Calculated properties

Formula, System, Theory, Remark, Quadrupole coupling constant C_Q(²⁷Al) [MHz], net spin within the atom's Voronoi cell [electrons]
AlN, "zirconium–zirconium defect pair (ZrAl–ZrAl), charge +1, spin 1/2, about Cs symmetry, nucleus: Al with 4 N at 1.85 to 1.90 Å, 3.25 Å from the atom with the most spin", r²SCAN on HSE06 geometries, -, -3.52, 0.006
α-Al2O3, "sulfur dopant on an oxygen site (SO), charge +1, spin 1/2, about C2 symmetry, nucleus: Al with 5 O at 1.77 to 2.09 Å and 1 S at 2.28 Å, 2.28 Å from the atom with the most spin, mean of 2 alike", DD-PBE0 on HSE06 geometries, this charge is never the stable one, -7.30, 0.016